1. Al1 Ga1 Mg1 O4 in R3m, no. 160, pressurized to 9 GPa: DFT-HSE06 computed energy band gap 5.08 eV
2. Ga2 La1 O6 Y1 in P4/mmm, no. 123, pressurized to 12 GPa: HSE06@PBE computed lowest direct bandgap 4.999 eV
3. Ge1 Pb1 Se1 Te1 in R3m, no. 160: SCAN m$_e$* 0.15 m_e
4. BiGa2N3 in Imm2: DFT-PBEsol V/N 13.8 Å³/atom